r²SCAN+rVV10 gives monoclinic (P21/c) Hf0.5Zr0.5O2 with Cd on 3.12% of the cation sites and compensating vacancies on 1.56% of the O sites (stress-free, one quasi-random Zr16Hf15CdO63 cell) a mean q_B(Cd) of 1.33 e, a mean q_B(Hf) of 2.72 e, a mean q_B(Zr) of 2.68 e and a mean q_B(O) of -1.35 e.